Computed values

Compound; Case; Theory; Intrinsic atomic orbital (IAO) charge on the Si center [e]; IAO charge q(H) of the leaving atom [e]
third transition state in the aqueous cleavage of the Si-H bond of Si(SiH3)2(OH)-H (a cluster model of silicon) by OH⁻ with N(CH3)4⁺; "3 further explicit waters, etchant at 1 mol/L, its parts already together, associative path; at this point: H transfer"; ωB97M-V/SMD//B3LYP-D4; 1.07; -0.46